Calculated properties

At the r2SCAN meta-GGA level, RhAsTe [P2$_1$3] shows a largest longitudinal e of 0.20 C/m², a largest longitudinal d of 1.4 pC/N, a largest shear d of 2.4 pC/N, a size of hydrostatic d of 0.0 pC/N, a largest longitudinal g of 5.8 mV m/N and a largest thickness coupling k2 of 0.1 %.
According to r2SCAN meta-GGA, ZnTiN$_2$ (zinc titanium nitride) [I$\bar{4}$2d] has a largest longitudinal e of 0.17 C/m², a largest longitudinal d of 1.0 pC/N, a largest shear d of 4.0 pC/N, a size of hydrostatic d of 0.0 pC/N, a largest longitudinal g of 8.1 mV m/N and a largest thickness coupling k2 of 0.1 %.